Computed values

BaGeTeO6 (space group P312) by DFT (r2SCAN) → cell volume per atom 14.7 Å³ per atom
C11H9N5OS (space group P-1) by r2SCAN+rVV10 → hole effective mass at 17° from [1−11] 3.2 m₀, hole effective mass at 16° from [10−1] 10 m₀
Cl₆K₂LaRb (space group R3) by hybrid DFT (HSE06) → calculated E<sub>g</sub> 6.75 eV
Cu<sub>2</sub>Fe<sub>3</sub>Sb(PO<sub>4</sub>)<sub>6</sub> (space group #1) by r2SCAN+U → abs(m<sub>spin</sub>) on Cu (SOC) 0.77 μB, abs(m<sub>spin</sub>) on Fe (SOC) 4.01 μB, total spin magnetic moment with spin-orbit coupling 5.00 μB per formula unit
W2Rh3Ir3 (space group Pm) by DFT (r2SCAN) → C<sub>abs</sub>/V of a small sphere in water (400–700 nm) 5.7 μm²/μm³, C<sub>abs</sub>/V of a small sphere in water (700–1350 nm) 3.2 μm²/μm³
Y<sub>4</sub>MgCo (space group #216) by DFT (r2SCAN) → average net Bader charge per Y atom 0.96 e, average net Bader charge per Co atom -2.57 e
Sr<sub>3</sub>WO<sub>5</sub>Cl<sub>2</sub> (space group #63) by DFT (r2SCAN) → electron effective mass 2.80 m₀
SrCa<sub>2</sub>Sc<sub>6</sub>O<sub>12</sub> (space group #147) by hybrid DFT (HSE06) → calculated smallest direct band-gap energy E<sub>g</sub>,dir 4.55 eV, calculated band gap with SOC 4.54 eV